DFT results

Compound & Space group & System & Functional & Remark & Result \\
\hline
Ga2AlAsSb2 & Imm2 & - & DD-RSH-CAM & - & calculated electronic band gap 1.22 eV \\
Zn5Se3STe & Cm & +2% biaxial strain in the (001) plane & PBEsol & - & elastic strain energy 4.655 meV/atom; mean in-plane normal stress in the tension-positive convention 1.613 GPa \\
ordered Ta$_{0.5}$Nb$_{0.5}$Bi & Pmm2, No. 25 & +2% biaxial strain in the (010) plane & HISS & doubtful & elastic strain energy 6.575 meV/atom \\
Ga$_2$ZrLuLa & F222, No. 22 & - & r2SCAN & - & average volume per atom 24.9 A^3/atom \\